First-principles data

crystal & symmetry & case & theory & remark & result & experimental value \\
\hline
PTaBr$_{8}$ & P2/m & - & PBE+D3(BJ) & doubtful: the gap is so narrow that the bands may be inverted & directionally averaged hole effective mass (harmonic mean) 1.184 m_0 & - \\
CuBiNF & P3m1 & - & r²SCAN & - & directionally averaged hole effective mass (harmonic mean) 2.502 m_0 & - \\
PbHg$_{2}$SeTe$_{2}$ & Imm2 & - & GGA-PBEsol & doubtful & directionally averaged hole effective mass (harmonic mean) 0.308 m_0 & - \\
YIn$_{2}$GaO$_{6}$ & P$\bar{6}$m2 & - & rVV10 & doubtful & directionally averaged hole effective mass (harmonic mean) 2.071 m_0 & - \\
Ga$_{3}$Al$_{4}$P$_{4}$As$_{3}$ & Cm & lattice fixed to that of In$_{3}$Al$_{4}$P$_{4}$As$_{3}$ & GGA-PBE & - & directionally averaged hole effective mass (harmonic mean) 0.146 m_0 & - \\
In$_{3}$AlPAs$_{3}$ & R3m & under biaxial strain of +0.75% in the (0001) plane & PBE+D3(BJ) & - & directionally averaged hole effective mass (harmonic mean) 0.081 m_0 & - \\
cubic BaTiO$_{3}$ & - & +1% [110] uniaxial strain, lateral dimensions fixed & GLLB-SC & doubtful & directionally averaged hole effective mass (harmonic mean) 1.326 m_0 & - \\
anatase (TiO$_{2}$) & - & under biaxial strain of -1% in the (110) plane & GFN1-xTB (tight binding) & doubtful & directionally averaged hole effective mass (harmonic mean) 1.185 m_0 & unstrained TiO2 (anatase, I41/amd): hole mass = 0.8 m_e \\
Li$_{2}$GeTeO$_{6}$ & R3 & - & GGA-PBE & doubtful & directionally averaged hole effective mass (harmonic mean) 2.144 m_0 & - \\
YScBN$_{3}$ & Imm2 & - & WC & doubtful & directionally averaged hole effective mass (harmonic mean) 0.686 m_0 & - \\
Ba$_{2}$TiSnO$_{6}$ & Pmm2 & +1% (010) biaxial strain, out-of-plane dimension fixed & GGA-PBEsol & doubtful & directionally averaged hole effective mass (harmonic mean) 1.089 m_0 & - \\
BaO & P4/nmm & - & GLLB-SC & doubtful & directionally averaged hole effective mass (harmonic mean) 1.959 m_0 & - \\
Ba$_{3}$ZrSn$_{2}$O$_{9}$ & Cmmm & - & GGA-PBEsol & doubtful & directionally averaged hole effective mass (harmonic mean) 1.092 m_0 & - \\
Mg$_{2}$GeO$_{4}$ & P$\bar{3}$m1 & under biaxial strain of -0.5% in the (0001) plane & r²SCAN & - & directionally averaged hole effective mass (harmonic mean) 5.115 m_0 & - \\
Al2AsSb & P-4m2 & - & WC & - & directionally averaged hole effective mass (harmonic mean) 0.189 m_0 & - \\
ZrSn$_{2}$S$_{3}$Se$_{3}$ & - & free-standing 2D crystal, lattice fixed to that of TiSn$_{2}$S$_{3}$Se$_{3}$ & LDA & doubtful: the gap is so narrow that the bands may be inverted & directionally averaged hole effective mass (harmonic mean) 0.194 m_0 & - \\
BaSrZr$_{2}$O$_{6}$ & P4/mmm & under biaxial strain of +1.2% in the (001) plane & GGA-PBEsol & doubtful & directionally averaged hole effective mass (harmonic mean) 1.263 m_0 & - \\
Hf$_{3}$ZrO$_{8}$ & P$\bar{4}$3m & - & GGA-PBE & doubtful & directionally averaged hole effective mass (harmonic mean) 2.198 m_0 & - \\
WMoSe$_{4}$ & Pmmn & under biaxial strain of +0.5% in the (010) plane & GGA-PBE & - & directionally averaged hole effective mass (harmonic mean) 0.826 m_0 & - \\
senarmontite (Sb$_{2}$O$_{3}$) & - & under biaxial strain of +0.5% in the (001) plane & r2SCAN+D4 & doubtful & directionally averaged hole effective mass (harmonic mean) 2.077 m_0 & - \\
cubic SrCl$_{2}$ & - & under biaxial strain of +1% in the (001) plane & r2SCAN+D3(BJ)-ATM & - & directionally averaged hole effective mass (harmonic mean) 1.062 m_0; elastic strain energy 1.475 meV/atom; ⟨σ$_{∥}$⟩ (tension positive) 0.829 GPa & - \\
InScN$_{2}$ & P3m1 & - & GLLB-SC & doubtful & directionally averaged hole effective mass (harmonic mean) 0.683 m_0 & - \\
CO$_{2}$ & P6$_{2}$22 & - & WC & doubtful & directionally averaged hole effective mass (harmonic mean) 1.711 m_0 & - \\
Cs$_{2}$NiO$_{2}$ & I4/mmm & -2.4% (001) biaxial strain, out-of-plane dimension fixed & GGA-PBEsol & doubtful & directionally averaged hole effective mass (harmonic mean) 2.408 m_0 & - \\